First-principles data

SrMg6Sn2(001) surface (space group P4/mmm) / r²SCAN (remark: on (001), next to Sn and Sr) / barrier to splitting adsorbed H2 in r2SCAN 1.19 eV / barrier to splitting gaseous H2 in r2SCAN 1.12 eV / energy of H2's fragments side by side in r2SCAN 0.64 eV / transition-state energy for splitting H2 in r2SCAN 1.12 eV
TbSnGe(010) surface (space group Cmcm) / r²SCAN (remark: on the Tb side of (010), next to Ge and Tb) / barrier to splitting adsorbed H2 in r2SCAN 0.72 eV / barrier to splitting gaseous H2 in r2SCAN 0.555 eV / energy of H2's fragments side by side in r2SCAN 0.52 eV / transition-state energy for splitting H2 in r2SCAN 0.56 eV
Hf6In2N(111) surface (space group Fm-3m) / r²SCAN (remark: on (111), next to Hf) / barrier to splitting adsorbed H2 in r2SCAN 0.02 eV / transition-state energy for splitting H2 in r2SCAN -0.53 eV / energy of H2's fragments side by side in r2SCAN -2.56 eV
La3PI3 (space group I4132), (100) surface / r²SCAN (remark: on (100), next to La) / barrier to splitting adsorbed H2 in r2SCAN 0.58 eV / barrier to splitting gaseous H2 in r2SCAN 0.42 eV / energy of H2's fragments side by side in r2SCAN -0.75 eV / transition-state energy for splitting H2 in r2SCAN 0.42 eV
Sc4AsTe3(10-10) surface (space group P6_3/mmc) / r²SCAN (remark: on (10−10), next to Sc) / barrier to splitting adsorbed H2 in r2SCAN 0.18 eV / transition-state energy for splitting H2 in r2SCAN -0.03 eV / energy of H2's fragments side by side in r2SCAN -0.40 eV
YNi4B(0001) surface (space group P6/mmm) / r²SCAN (remark: on the Ni side of (0001), next to Ni) / barrier to splitting adsorbed H2 in r2SCAN 0.03 eV / energy of H2's fragments side by side in r2SCAN -1.23 eV / transition-state energy for splitting H2 in r2SCAN -0.27 eV
ZnGa2SiAs4(102) surface (space group I-42m) / r²SCAN (remark: on (102), next to As and Ga) / barrier to splitting adsorbed H2 in r2SCAN 0.60 eV / barrier to splitting gaseous H2 in r2SCAN 0.544 eV / energy of H2's fragments side by side in r2SCAN -0.33 eV / transition-state energy for splitting H2 in r2SCAN 0.54 eV
Li2BaSnTe4 (space group I-42m), (100) surface / r²SCAN (remark: on (100), next to Ba, Li and Te) / barrier to splitting adsorbed H2 in r2SCAN 1.49 eV / barrier to splitting gaseous H2 in r2SCAN 1.406 eV / energy of H2's fragments side by side in r2SCAN 1.09 eV / transition-state energy for splitting H2 in r2SCAN 1.41 eV
Ti4TaN4(001) surface (space group I4/m) / r²SCAN (remark: on (001), next to Ti) / barrier to splitting adsorbed H2 in r2SCAN 0.49 eV / barrier to splitting gaseous H2 in r2SCAN 0.355 eV / transition-state energy for splitting H2 in r2SCAN 0.36 eV
C49 zirconium disilicide(021) surface / r²SCAN (remark: on (021), next to Si and Zr) / barrier to splitting adsorbed H2 in r2SCAN 0.34 eV / barrier to splitting gaseous H2 in r2SCAN 0.255 eV / energy of H2's fragments side by side in r2SCAN -0.07 eV / transition-state energy for splitting H2 in r2SCAN 0.26 eV
Hf4C3N(01-18) surface (space group R-3m) / r²SCAN (remark: on (01−18), next to C and Hf) / barrier to splitting adsorbed H2 in r2SCAN 0.49 eV / barrier to splitting gaseous H2 in r2SCAN 0.32 eV / energy of H2's fragments side by side in r2SCAN -0.10 eV / transition-state energy for splitting H2 in r2SCAN 0.32 eV
Mg2CdTeSe2 (space group Cmc21), (110) surface / r²SCAN (remark: on (110), next to Cd and Se) / barrier to splitting adsorbed H2 in r2SCAN 1.55 eV / barrier to splitting gaseous H2 in r2SCAN 1.45 eV / energy of H2's fragments side by side in r2SCAN 1.33 eV / transition-state energy for splitting H2 in r2SCAN 1.45 eV
sulvanite-type copper tantalum sulfide(100) surface (space group P-43m) / r²SCAN (remark: on (100), next to Cu and S) / barrier to splitting adsorbed H2 in r2SCAN 1.76 eV / barrier to splitting gaseous H2 in r2SCAN 1.039 eV / energy of H2's fragments side by side in r2SCAN 0.83 eV / transition-state energy for splitting H2 in r2SCAN 1.04 eV
CaGaN(110) surface (space group P4/nmm) / r²SCAN (remark: on (110), next to Ca and N) / barrier to splitting adsorbed H2 in r2SCAN 0.52 eV / barrier to splitting gaseous H2 in r2SCAN 0.446 eV / energy of H2's fragments side by side in r2SCAN 0.32 eV / transition-state energy for splitting H2 in r2SCAN 0.45 eV
AuCu3-type ScIn3(111) surface / r²SCAN (remark: on (111), next to Sc) / barrier to splitting adsorbed H2 in r2SCAN 0.84 eV / barrier to splitting gaseous H2 in r2SCAN 0.558 eV / transition-state energy for splitting H2 in r2SCAN 0.56 eV
Fe7Ni2(01-13) surface (space group P-3m1) / r²SCAN (remark: on (01−13), next to Fe) / barrier to splitting adsorbed H2 in r2SCAN 0.01 eV / energy of H2's fragments side by side in r2SCAN -1.28 eV / transition-state energy for splitting H2 in r2SCAN -0.23 eV